PdF<sub>3</sub> (10-10) in No. 150, 6.3 Å slab by r2SCAN+SOC → E<sub>vac</sub> − E<sub>CBM</sub> 8.00 eV
ZrTeSe4 in P2/m, sheet, 1 layer by HSE06+D3 → E<sub>vac</sub> − E<sub>CBM</sub> 4.51 eV